Computed values

* monoclinic Bi₂OSe₂ in C2/m, #12: HSE06+D3(BJ) theoretical minimum direct energy gap 1.340 eV
* rhombohedral GaAlB₂N₄ in R3m, #160, +1% biaxial strain in the (0001) plane: DSH theoretical minimum direct energy gap 5.730 eV